{"compound": "Ti5Si3 (pentatitanium trisilicide)", "space_group": "P63/mcm", "system": "migration of the Br interstitial, in the direction of most rapid transport, [001]", "method": "PBEsol + harmonic transition-state theory on rescaled r²SCAN geometries and vibrations", "remark": "not checked against measurements; one saddle of the network is mostly a move of host atoms, with an assumed prefactor", "base-10 logarithm of the diffusivity D (m²/s) at 100 °C": -43.7, "base-10 logarithm of the diffusivity D (m²/s) at 400 °C": -27.1, "base-10 logarithm of the diffusivity D (m²/s) at 800 °C": -19.5, "activation energy for diffusion from the Arrhenius slope at 400 °C [eV]": 2.75, "base-10 logarithm of the Arrhenius prefactor for diffusion in m²/s at 400 °C": -6.6}
{"compound": "an extra Br atom in amorphous WSi2", "system": "mean over cells, no tunneling", "method": "r²SCAN + harmonic transition-state theory", "remark": "not checked against measurements; a site's energy may be too low, if the glass itself settled; a most stable site has a host atom moved to another place, and a lower one may have been missed; mostly host atoms move at a saddle, so the prefactor is poor; leaves out a cell with no converged saddle; for H in metallic glasses such barriers are mostly above the measured ones; a learned potential made the glass; may be off by several orders of magnitude", "decimal logarithm of diffusivity D in m²·s⁻¹ at T = 25 °C": -70.6, "decimal logarithm of diffusivity D in m²·s⁻¹ at T = 100 °C": -57.8, "decimal logarithm of diffusivity D in m²·s⁻¹ at T = 400 °C": -35.1}
{"compound": "MoN (molybdenum mononitride)", "space_group": "Pnma", "system": "migration of the O interstitial, O on the N site with that atom kicked out in the ground state, along the fastest diffusion direction, [010]", "method": "PBEsol + harmonic transition-state theory on rescaled r²SCAN geometries and vibrations", "remark": "not checked against measurements; the lowest interstitial has a host atom off its site, which may take a high barrier to reach; in the undisturbed crystal it would dissolve less, bind to vacancies much more strongly and perhaps move faster; the small cell strains the saddle, raising its energy; one saddle of the network is mostly a move of host atoms, with an assumed prefactor; one hop wasn't confirmed by a DFT saddle, so a barrier may be higher; a lower path may have been missed; most of the impurity would be trapped at vacancies, so a measured diffusivity would be lower; reaching this path from the most stable site may cost more", "base-10 logarithm of the diffusivity D (m²/s) at 100 °C": -42.9, "base-10 logarithm of the diffusivity D (m²/s) at 400 °C": -27.1, "base-10 logarithm of the diffusivity D (m²/s) at 800 °C": -19.7, "activation energy for diffusion from the Arrhenius slope at 400 °C [eV]": 2.64, "base-10 logarithm of the Arrhenius prefactor for diffusion in m²/s at 400 °C": -7.3}
{"compound": "RuSi (ruthenium monosilicide)", "space_group": "Pm-3m", "system": "migration of the Br interstitial, via a kick-out step in which Br replaces a lattice Si atom", "method": "r²SCAN + harmonic transition-state theory", "remark": "not checked against measurements; the small cell strains the interstitial, raising its energy; the small cell strains the saddle, raising its energy; one saddle of the network is mostly a move of host atoms, with an assumed prefactor; the barrier differs much at the rougher settings that chose the path; most of the impurity would be trapped at vacancies, so a measured diffusivity would be lower", "base-10 logarithm of the diffusivity D (m²/s) at 100 °C": -22.4, "base-10 logarithm of the diffusivity D (m²/s) at 400 °C": -15.5, "base-10 logarithm of the diffusivity D (m²/s) at 800 °C": -12.5, "activation energy for diffusion from the Arrhenius slope at 400 °C [eV]": 1.11, "base-10 logarithm of the Arrhenius prefactor for diffusion in m²/s at 400 °C": -7.2}
{"compound": "W (tungsten)", "space_group": "Pm-3n", "system": "migration of the Br interstitial", "method": "RPBE + harmonic transition-state theory on rescaled r²SCAN geometries and vibrations", "remark": "not checked against measurements; the small cell strains the saddle, raising its energy; most of the impurity would be trapped at vacancies, so a measured diffusivity would be lower", "base-10 logarithm of the diffusivity D (m²/s) at 100 °C": -16.0, "base-10 logarithm of the diffusivity D (m²/s) at 400 °C": -11.6, "base-10 logarithm of the diffusivity D (m²/s) at 800 °C": -9.6, "activation energy for diffusion from the Arrhenius slope at 400 °C [eV]": 0.72, "base-10 logarithm of the Arrhenius prefactor for diffusion in m²/s at 400 °C": -6.2}
{"compound": "TaB2 (tantalum diboride)", "space_group": "P6/mmm", "system": "migration of the F interstitial, direction of maximum diffusivity, which lies in the (001) plane", "method": "PBEsol + harmonic transition-state theory on rescaled r²SCAN geometries and vibrations", "remark": "not checked against measurements; the real crystal is probably full of vacancies, unlike this ideal one; most of the impurity would be trapped at vacancies, so a measured diffusivity would be lower", "base-10 logarithm of the diffusivity D (m²/s) at 100 °C": -12.5, "base-10 logarithm of the diffusivity D (m²/s) at 400 °C": -10.0, "base-10 logarithm of the diffusivity D (m²/s) at 800 °C": -8.9, "activation energy for diffusion from the Arrhenius slope at 400 °C [eV]": 0.41, "base-10 logarithm of the Arrhenius prefactor for diffusion in m²/s at 400 °C": -6.9}
{"compound": "TiSi2", "space_group": "Fddd", "system": "I migration by the interstitial mechanism, at rest I takes a site of Si and pushes that atom out, with a the shortest axis and c the longest, in the slowest direction, along [010]", "method": "r²SCAN+rVV10 + harmonic transition-state theory on rescaled r²SCAN geometries and vibrations", "remark": "not checked against measurements; the small cell strains the interstitial, raising its energy; the small cell strains the saddle, raising its energy; one saddle of the network is mostly a move of host atoms, with an assumed prefactor; one hop wasn't confirmed by a DFT saddle, so a barrier may be higher; most of the impurity would be trapped at vacancies, so a measured diffusivity would be lower", "base-10 logarithm of the diffusivity D (m²/s) at 100 °C": -50.0, "base-10 logarithm of the diffusivity D (m²/s) at 400 °C": -30.9, "base-10 logarithm of the diffusivity D (m²/s) at 800 °C": -22.1, "activation energy for diffusion from the Arrhenius slope at 400 °C [eV]": 3.17, "base-10 logarithm of the Arrhenius prefactor for diffusion in m²/s at 400 °C": -7.2}
{"compound": "TaN (tantalum nitride)", "space_group": "P-6m2", "system": "migration of the Br interstitial, Br on the N site with that atom kicked out in the ground state, along the fastest diffusion direction, [001]", "method": "PBEsol + harmonic transition-state theory on rescaled r²SCAN geometries and vibrations", "remark": "not checked against measurements; the small cell strains the interstitial, raising its energy; the small cell strains the saddle, raising its energy; a lower path may have been missed; most of the impurity would be trapped at vacancies, so a measured diffusivity would be lower; reaching this path from the most stable site may cost more", "base-10 logarithm of the diffusivity D (m²/s) at 100 °C": -78.2, "base-10 logarithm of the diffusivity D (m²/s) at 400 °C": -46.5, "base-10 logarithm of the diffusivity D (m²/s) at 800 °C": -31.9, "activation energy for diffusion from the Arrhenius slope at 400 °C [eV]": 5.26, "base-10 logarithm of the Arrhenius prefactor for diffusion in m²/s at 400 °C": -7.2}
{"compound": "Al3Ni2", "space_group": "P-3m1", "system": "migration of the I interstitial, ground state I_Al with the Al atom pushed out, slow direction lying in (001)", "method": "PBEsol + harmonic transition-state theory on rescaled r²SCAN geometries and vibrations", "remark": "not checked against measurements; the lowest interstitial has a host atom off its site, which may take a high barrier to reach; in the undisturbed crystal it would dissolve less, bind to vacancies much more strongly and perhaps move faster; one saddle of the network is mostly a move of host atoms, with an assumed prefactor; most of the impurity would be trapped at vacancies, so a measured diffusivity would be lower; reaching this path from the most stable site may cost more", "base-10 logarithm of the diffusivity D (m²/s) at 100 °C": -23.7, "base-10 logarithm of the diffusivity D (m²/s) at 400 °C": -16.3, "base-10 logarithm of the diffusivity D (m²/s) at 800 °C": -12.9, "activation energy for diffusion from the Arrhenius slope at 400 °C [eV]": 1.21, "base-10 logarithm of the Arrhenius prefactor for diffusion in m²/s at 400 °C": -7.2}
{"compound": "TiC (titanium carbide)", "space_group": "Fm-3m", "system": "migration of the N interstitial, host C pushed off its site and replaced by N in the relaxed initial state", "method": "r²SCAN+rVV10 + harmonic transition-state theory on rescaled r²SCAN geometries and vibrations", "remark": "not checked against measurements; the lowest interstitial has a host atom off its site, which may take a high barrier to reach; in the undisturbed crystal it would dissolve less, bind to vacancies much more strongly and perhaps move faster; most of the impurity would be trapped at vacancies, so a measured diffusivity would be lower", "base-10 logarithm of the diffusivity D (m²/s) at 100 °C": -48.7, "base-10 logarithm of the diffusivity D (m²/s) at 400 °C": -30.4, "base-10 logarithm of the diffusivity D (m²/s) at 800 °C": -21.9, "activation energy for diffusion from the Arrhenius slope at 400 °C [eV]": 3.04, "base-10 logarithm of the Arrhenius prefactor for diffusion in m²/s at 400 °C": -7.6}
{"compound": "AlTa2C", "space_group": "P63/mmc", "system": "migration of the F interstitial, direction of maximum diffusivity, which lies in the (001) plane", "method": "r²SCAN+rVV10 + harmonic transition-state theory on rescaled r²SCAN geometries and vibrations", "remark": "not checked against measurements; one saddle of the network is mostly a move of host atoms, with an assumed prefactor", "base-10 logarithm of the diffusivity D (m²/s) at 100 °C": -27.5, "base-10 logarithm of the diffusivity D (m²/s) at 400 °C": -18.1, "base-10 logarithm of the diffusivity D (m²/s) at 800 °C": -13.8, "activation energy for diffusion from the Arrhenius slope at 400 °C [eV]": 1.56, "base-10 logarithm of the Arrhenius prefactor for diffusion in m²/s at 400 °C": -6.4}